* Pt₃B in P6₃22, No. 182: r2SCAN meta-GGA formation energy -0.2 eV atom⁻¹
* Ra₂CdB₆O₁₂ in R3̄, No. 148: r2SCAN meta-GGA formation energy -2.7 eV atom⁻¹
* Rb₅AsS₄Cl₂ in Amm2, No. 38: r²SCAN+rVV10 formation energy -1.4 eV atom⁻¹
* FeIr₄ in I4/m, No. 87: r2SCAN meta-GGA formation energy -0.1 eV atom⁻¹
* HfTiCSb in P63mc: r2SCAN meta-GGA formation energy -0.8 eV atom⁻¹
* Y₂AgIn₃ in P3m1, No. 156: r2SCAN meta-GGA formation energy -0.6 eV atom⁻¹
* CsTl4Br5 in Immm: r²SCAN+rVV10 formation energy -1.1 eV atom⁻¹
* CaCoZnGa₂ in P4/mmm, No. 123: r2SCAN meta-GGA formation energy -0.3 eV atom⁻¹